## LuCoC (P4_2/mmc)
r²SCAN+rVV10 results
maximum directional plasma frequency ω_p,max: 2.89 eV
plasma frequency anisotropy (ω_p,max − ω_p,min): 0.83 eV

## Li2PtH (R-3m)
r²SCAN results
bulk resistivity at room temperature: 7.0 μΩ·cm

## Sr4SnS5 (I4)
HSE results
magnetization M: 0.00 Bohr magnetons per atom

## GeAs2Te2 (P21/m)
r²SCAN results
formation energy per atom: 0.03 eV/atom

## CsGaO2 (Fd-3m)
r²SCAN results
formation energy per atom: -1.94 eV/atom

## fluorite-type AuIn2
r²SCAN, for the best-conducting or the mean polarisation results
ħω_p of the lowest plasmon (most conductive polarisation or polarisation average): 10.09 eV

## NaPbF3 (P6_3)
r²SCAN results
ion-clamped dielectric constant (r²SCAN): 2.59

## Nb2SnC MAX phase
PBEsol, quasi-harmonic to first order results
direction-averaged linear CTE at 300 K from PBEsol: 6.9 ×10⁻⁶ K⁻¹
average linear thermal expansion coefficient from 300 to 1000 K calculated with PBEsol: 7.6 ×10⁻⁶ K⁻¹
thermodynamic Gruneisen parameter γ_th from PBEsol at T = 300 K: 1.60
observed: linear thermal expansion coefficient = 7.8 10⁻⁶/K (211 MAX phase, polycrystal, dilatometry)

## NaBe4P3 (Amm2)
r²SCAN+rVV10 results
atomic volume: 14.9 Å³ per atom

## LiSbS2 (C2/m)
r²SCAN+rVV10 results
magnetization M: 0.00 Bohr magnetons per atom

## Cs2TiI6 (Fm-3m)
r²SCAN+rVV10 results
atomic volume: 41.4 Å³ per atom

## AgCdScI6 (P312)
r²SCAN+rVV10 results
atomic volume: 34.2 Å³ per atom

## MgZr(CN2)3 (P6_322)
r²SCAN results
calculated smallest direct band-gap energy E_g,dir: 3.01 eV

## Zr2Nb2MoAl (Cmcm)
r²SCAN results
formation energy per atom: -0.20 eV/atom

## BiSeCl (Pnma)
r²SCAN results
high-frequency relative permittivity: 8.40

## TiNi2Ga2 (I4/mmm)
GGA-PBE results
magnetization M: 0.00 Bohr magnetons per atom

## ThRu4Sb12 (Im-3)
PBEsol, at 300 K with vibrations results
PBEsol volume at 300 K including vibrational effects: 23.47 Å³ per atom

## 4H-PbI2 (P63mc)
PBEsol, with HSE06's band energies results
relative contribution of acoustic phonons to the electron resistivity: 0.0 %
basal-plane electron mobility: 46 cm² V⁻¹ s⁻¹

## BaICl (Pnma)
HSE results
calculated smallest direct band-gap energy E_g,dir: 4.66 eV

## LiSc2Cu3P4 (P3m1)
r²SCAN+rVV10 results
calculated band gap: 0.00 eV

## CuInGe2P4 (I-4), temperature: 300
r²SCAN results
κ_L along the highest-κ direction at 300 K (r2SCAN, BTE): 26.70 W/(m·K)
lattice contribution to the thermal conductivity along the least conducting axis at 300 K, calculated by solving the BTE with the r²SCAN functional: 23.68 W/(m·K)
κ_L,max/κ_L,min at 300 K (r2SCAN, BTE): 1.13
Tr(κ_L)/3 of the isotopically pure material at 300 K (BTE, r2SCAN functional): 26.47 W/(m·K)
mean relative phonon linewidth at 300 K (BTE, r2SCAN): 0.6 %
coherence fraction κ_C/(κ_P + κ_C) at 300 K from r2SCAN BTE calculations: 0.0 %

## CaZn2P2 (P-3m1)
DD-RSH-CAM with spin-orbit coupling results
calculated band gap: 1.60 eV

## Ba3CaMoO7 (P21/m)
r²SCAN results
formation energy per atom: -2.92 eV/atom

## Lu5Ir2Si2Te4 (Pm)
r²SCAN results
atomic volume: 25.3 Å³ per atom